Calculated properties

Within MACE-MPA-0 (machine-learned potential), the (11-20) surface of Ba2NiCu (R3m) (6.4 Å film) is found to have a surface formation energy of 0.4 J m-2.
the MoPt₃(100) surface (I4/mmm, no. 139) (5.8 Å thick) was studied in EAM (force field), where its surface formation energy equals 2.2 J m-2.
Within HISS, the PtNi₂Sn₄(101̄1) surface (R3̄m, no. 166) (10.7 Å thick) (remark: doubtful: it includes the strain energy of another functional's geometry) is found to have a surface formation energy of 1.1 J m-2.
Within r²SCAN+D3(BJ), the Hf₄NbC₂N₃(010) surface (Cm, no. 8) (4.5 Å thick) is found to have a surface formation energy of 2.1 J m-2.
the ordered W₀.₅Mo₀.₅Si(110) surface (P4mm, no. 99) (13.4 Å thick) was studied in HSEsol (remark: doubtful: it includes the strain energy of another functional's geometry), where its surface formation energy equals 2.7 J m-2.
Within DFT-PBEsol, the SnSi₃C₂Ge₂(112̄0) surface (P3m1, no. 156) (9.0 Å thick) is found to have a surface formation energy of 0.8 J m-2.
the Ba₅Sb₄(001) surface (Cmce, no. 64) (18.0 Å thick) was studied in PET-OMat-S+D3(BJ) (machine-learned potential), where its surface formation energy equals 0.5 J m-2.
The (010) surface of CsPdCl3 (Ibam) (13.6 Å film) was studied in DFT (LDA) (remark: doubtful: it includes the strain energy of another functional's geometry), where its surface formation energy equals 0.2 J m-2.
the Zr₂Nb₂C₃(112̄0) surface (R3̄m, no. 166) (8.0 Å thick) was studied in DFT (LDA) (remark: doubtful: it includes the strain energy of another functional's geometry), where its surface formation energy equals 3.2 J m-2.
Within SG4, the BaIrGa₂(101̄0) surface (P6₃/mmc, no. 194) (11.1 Å thick) (remark: doubtful: it includes the strain energy of another functional's geometry) is found to have a surface formation energy of 1.1 J m-2.
Within HSEsol, the Sc₆SiSe₃S₂(010) surface (C2/m, no. 12) (5.6 Å thick) (remark: doubtful: it includes the strain energy of another functional's geometry) is found to have a surface formation energy of 1.1 J m-2.
The (110) surface of NaRaIrH6 (F-43m) (8.4 Å film) was studied in r²SCAN+rVV10+SOC (remark: doubtful: the cells may differ in a second way, such as a distortion that only some of them made, so their differences needn't come from the stated change), where its surface formation energy equals 0.5 J m-2.
Within DFT-r2SCAN, the (100) surface of SnSi4C2Ge3 (Imm2) (5.2 Å film) is found to have a surface formation energy of 1.1 J m-2.
Within DFT-HSE06, the (111) surface of tricopper silicide (Cu₃Si) (Pm3̄m, no. 221) (10.4 Å thick) (remark: doubtful: it includes the strain energy of another functional's geometry) is found to have a surface formation energy of 1.0 J m-2.
Within DFT-r2SCAN, the (100) surface of digallium tetraiodide (GaI₂) (C2, no. 5) (20.6 Å thick) is found to have a surface formation energy of 0.1 J m-2.
Within DFT-HSE06, the ZrNb₄Mn₅(101) surface (P4/mmm, no. 123) (6.0 Å thick) (remark: doubtful: it includes the strain energy of another functional's geometry) is found to have a surface formation energy of 1.6 J m-2.
Within MACE-MPA-0 (machine-learned potential), the Ta₅Nb₆Pd(001) surface (Immm, no. 71) (6.9 Å thick) is found to have a surface formation energy of 2.4 J m-2.
the KUF₆(112̄0) surface (R3̄, no. 148) (3.8 Å thick) was studied in PET-OMat-S (machine-learned potential), where its surface formation energy equals 0.1 J m-2.
Within HSE12s, the Au₂AgZn₄(0001) surface (R3̄m, no. 166) (6.9 Å thick) (remark: doubtful: it includes the strain energy of another functional's geometry) is found to have a surface formation energy of 0.9 J m-2.
the Sr₃Ga₄(010) surface (Immm, no. 71) (9.4 Å thick) was studied in PET-OMat-S (machine-learned potential), where its surface formation energy equals 0.6 J m-2.
the La₂AgCu(010) surface (Pmn2₁, no. 31) (22.4 Å thick) was studied in HSE12 (remark: doubtful: it includes the strain energy of another functional's geometry), where its surface formation energy equals 0.9 J m-2.
Within DFT-r2SCAN, the (10-10) surface of Sc4RuCu2Ga (R-3m) (5.3 Å film) is found to have a surface formation energy of 1.7 J m-2.
Within PET-OMat-S (machine-learned potential), the (001) surface of CoNi2 (I41/amd) (10.3 Å film) is found to have a surface formation energy of 2.6 J m-2.
Within vdW-DF-C09, the Mg₃Ir₂PtIn₃(101̄0) surface (P6̄2m, no. 189) (6.6 Å thick) (remark: doubtful: it includes the strain energy of another functional's geometry) is found to have a surface formation energy of 1.6 J m-2.